{"formula": "CaMn₂As₂", "sg": "I4/mmm", "xc": "r2SCAN", "ab-plane hole mass [mₑ]": 2.1, "m*_h,∥c [mₑ]": 0.37}
{"formula": "La₃Mg₇In₂", "sg": "R-3m", "xc": "r2SCAN", "ε″ (interband, 3 eV)": 9.4, "ε″ (interband, 5 eV)": 4.4}
{"formula": "Sr2Ag3AuIn4", "sg": "P-4m2", "xc": "r2SCAN", "plasma frequency [eV]": 4.97, "root-mean-square Fermi velocity [×10⁵ m/s]": 7.40, "ρ_0 × λ [×10⁻¹⁶ Ω m²]": 15.4, "ω_p,min [eV]": 2.71, "Drude plasma energy (maximum over directions) [eV]": 5.77, "ρλ along the most favorable axis [×10⁻¹⁶ Ω m²]": 11.5}
{"formula": "LaCu₆In₆", "sg": "Immm", "xc": "r2SCAN", "Cu–Cu nearest-neighbor distance [angstrom]": 2.70, "closest Cu–In contact distance [angstrom]": 2.73, "closest La–In contact distance [angstrom]": 3.14}
{"formula": "Mg₃Se₂S", "sg": "Cc", "xc": "r2SCAN+rVV10", "mean Mg Bader volume [Å3]": 6.6, "mean Se Bader volume [Å3]": 44.4, "mean S Bader volume [Å3]": 40.1}
{"formula": "CaFeSi₂", "sg": "P2₁/m", "xc": "r2SCAN", "zz component of the Ca electric-field-gradient tensor in its principal axis system [×10²¹ V/m²]": 0.49, "quadrupole asymmetry parameter for calcium": 0.94, "magnitude of e²qQ/h at the Ca site [MHz]": 0.483, "highest ν_NQR(Ca) [MHz]": 0.094, "zz component of the Fe electric-field-gradient tensor in its principal axis system [×10²¹ V/m²]": -5.67, "quadrupole asymmetry parameter for iron": 0.56}
{"formula": "CrSiO₃", "sg": "C2/c", "xc": "r2SCAN+U", "mass density [g/cc]": 3.69}
{"formula": "ScRhAl5", "sg": "P4/mmm", "xc": "r2SCAN", "unscreened plasma energy of the conduction electrons [eV]": 4.93, "lowest bare plasma energy over all polarisations [eV]": 4.06, "lowest plasmon frequency [eV]": 16.59, "solar absorptance of an opaque sample [%]": 44, "luminous transmittance of a 10 nm thick film [%]": 22, "hyperbolic bandwidth [eV]": 0.00}